Simulation summary

| formula | space group | case | theory | remark | surface energy [J/m^2] |
|---|---|---|---|---|---|
| Mn2PtPd | Pmmm | (110) surface, 8.9 Å film | DFT-PBEsol | not the ground state | 1.6 |
| SrCa$_{8}$Bi$_{6}$ | R$\bar{3}$ | (10$\bar{1}$1) slab, slab thickness = 14.8 Å | PET-OMAD-S (machine-learned potential) | - | 0.6 |
| CrAl$_{2}$ | I4$_{1}$/amd | (001) slab, slab thickness = 11.5 Å | DFT (LDA) | doubtful: it includes the strain energy of another functional's geometry | 1.9 |
| Ti$_{2}$TaGe$_{2}$ | P4/mbm | (100) slab, slab thickness = 6.8 Å | DFT-PBEsol | - | 2.6 |
| Ta3Mo2Fe | P4/mmm | (110) surface, 6.7 Å film | PET-OMat-S (machine-learned potential) | - | 2.6 |
| AuAgSb | F-43m | (110) surface, 4.5 Å film | DFT-HSE06 | doubtful: it includes the strain energy of another functional's geometry | 0.6 |
| MoCo$_{2}$Al | P4/mmm | (110) slab, slab thickness = 9.5 Å | DFT-r2SCAN | - | 2.9 |
| zinc diphosphide | Pna2$_{1}$ | (010) slab, slab thickness = 10.2 Å | DFT-r2SCAN | - | 1.3 |
| USbSe | P4/nmm | (100) slab, slab thickness = 6.1 Å | DFT-r2SCAN | - | 0.9 |
| Ag$_{3}$In | Pmmn | (001) slab, slab thickness = 10.2 Å | DFT-PBEsol | - | 0.8 |
| Ti$_{5}$WCo$_{4}$ | P4/mmm | (110) slab, slab thickness = 8.5 Å | DFT-PBEsol | - | 2.2 |
| LaLuO3 | P3m1 | (11-20) surface, 7.5 Å film | DFT-r2SCAN | - | 1.2 |
| SrZn | Pnma | (001) slab, slab thickness = 12.4 Å | DFT-r2SCAN | - | 0.6 |
| LuAu$_{3}$ | Pmmn | (100) slab, slab thickness = 7.4 Å | BEEF-vdW | doubtful: it includes the strain energy of another functional's geometry | 0.9 |
| CsZnBr3 | C2/m | (001) surface, 17.4 Å film | DFT-r2SCAN | - | 0.1 |
| florenskyite (TiFeP) | - | (001) slab, slab thickness = 13.4 Å | DFT-r2SCAN | doubtful | 2.1 |